With PBEsol, we obtain for Sn2S3Te (space group Ima2) (remark: doubtful: it includes the strain energy of another functional's geometry) a formation energy of -0.30 eV/atom.
With RPBE, we obtain for Y3Sc2InN6 (space group P3m1, No. 156) (remark: doubtful: it includes the strain energy of another functional's geometry) a formation energy of -1.23 eV/atom.